Calculated properties

DFT-PBEsol gives neutral Li at an interstitial site (Liᵢ) in Al1 Lu1 O3 (space group Imma) (40-atom supercell) a calculated max. energy gap near EF of 4.222 eV and a calculated energy gap between occupied and unoccupied states of 0.017 eV.
DFT-HSE06 predicts that a Mo-for-Ta substitution (Mo_Ta) in Mg2 N3 Ta1 (space group C2/m) (site fraction 1/6) (remark: doubtful) has a calculated max. energy gap near EF of 0.873 eV.
DFT-HSE06 predicts that a Si-for-Sn substitution (Si_Sn) in Cd1 P1 Sb1 Sn1 (space group P1) (site fraction 1/10) has a calculated max. energy gap near EF of 0.734 eV and a calculated energy gap between occupied and unoccupied states of 0.734 eV.
HSE06+D3(BJ) predicts that Hf2 S3 Se3 Sn1 (space group P3m1) has a calculated max. energy gap near EF of 0.925 eV and a calculated energy gap between occupied and unoccupied states of 0.925 eV.
DFT-HSE06 gives P substituting for S (next to 4 Cd) in Cd3HgS2Te2 (space group R3m) (1 in 8) a calculated max. energy gap near EF of 0.687 eV and a calculated energy gap between occupied and unoccupied states of 0.000 eV.
DFT-r2SCAN predicts that a neutral Cl vacancy (site 1 of 5) in La2Cl5At (space group Pm) (32-atom cell) has a calculated max. energy gap near EF of 2.649 eV and a calculated energy gap between occupied and unoccupied states of 0.447 eV.
MN15 predicts that SrMoN3 (space group P1) has a calculated max. energy gap near EF of 3.159 eV and a calculated energy gap between occupied and unoccupied states of 3.159 eV.
DFT-HSE06 predicts that a Bi-for-S substitution (Bi_S) in Pt3 Rb2 S4 (space group Fmmm) (site fraction 1/16) has a calculated max. energy gap near EF of 1.359 eV, a calculated energy gap between occupied and unoccupied states of 0.728 eV, a M_tot per cell of 1 μB and a largest atomic spin magnetic moment of 0.137 μB.
DFT-HSE06 gives an As-for-S substitution (As_S) (next to 1 Re and 2 W) in a sheet of Re1 S6 Ta1 W1 (site fraction 1/30) a calculated max. energy gap near EF of 1.706 eV and a calculated energy gap between occupied and unoccupied states of 0.000 eV.
Measurements on LiSrBO3 (P21/c) find an optical gap of 5.81 eV (powder, Gd-doped phosphor study, sol-gel, diffuse reflectance). DFT-r2SCAN predicts that LiSrBO3 (space group P21/c) has a calculated max. energy gap near EF of 5.160 eV and a calculated energy gap between occupied and unoccupied states of 5.160 eV.
DFT (LDA) gives a Cl-for-Se substitution (Cl_Se) (site 2 of 2) in Ga5 In1 S4 Se2 (space group Cm) (site fraction 1/6) a calculated max. energy gap near EF of 0.664 eV and a calculated energy gap between occupied and unoccupied states of 0.000 eV.
DFT-HSE06 gives Al2 S4 Sr1 (space group Cccm) a calculated max. energy gap near EF of 5.011 eV and a calculated energy gap between occupied and unoccupied states of 5.011 eV.